DFT results

AlInO4Zn (space group R3m), biaxially strained by +2% in the (0001) plane
functional: LDA
remark: doubtful
hole conductivity effective mass (directional harmonic mean): 2.027 m_e

O4SiSn (space group P2), biaxially strained by +2.4% in the (010) plane
functional: r²SCAN
hole conductivity effective mass (directional harmonic mean): 5.020 m_e

GeN8Si4Zr (space group Pm)
functional: PBE
hole conductivity effective mass (directional harmonic mean): 1.272 m_e

AlGa2N6Sc3 (space group Cm), 16 GPa
functional: r2SCAN+D3(BJ)
hole conductivity effective mass (directional harmonic mean): 0.590 m_e

PbFCl (space group P63/mmc), +1% uniaxial strain along [0001], other dimensions held
functional: PBEsol
hole conductivity effective mass (directional harmonic mean): 0.819 m_e
E_strained − E_unstrained: 0.061 meV/atom
uniaxial stress (tension positive): 0.454 GPa

CuGaSSe (space group Cc)
functional: PBEsol
hole conductivity effective mass (directional harmonic mean): 0.227 m_e

BeCd2Se4Zn (space group Pm), biaxially strained by +0.75% in the (100) plane
functional: mBJ
hole conductivity effective mass (directional harmonic mean): 0.529 m_e

Mg3Zn2S3Se2 (space group R3m)
functional: LDA
hole conductivity effective mass (directional harmonic mean): 0.441 m_e

Hf2O7SSi2 (space group Cm)
functional: PBE
remark: doubtful
hole conductivity effective mass (directional harmonic mean): 1.595 m_e

Al3O6Sc (space group R3)
functional: PBE
remark: doubtful
hole conductivity effective mass (directional harmonic mean): 1.033 m_e

Al2Ga2P3Sb (space group Pm)
functional: PBEsol
hole conductivity effective mass (directional harmonic mean): 0.307 m_e

Ta2O5 (ditantalum pentoxide) (space group Cmmm), biaxially strained by +1% in the (100) plane
functional: r²SCAN
hole conductivity effective mass (directional harmonic mean): 2.187 m_e
E_strained − E_unstrained: 4.153 meV/atom
half-trace of the in-plane stress tensor (compression negative): 4.994 GPa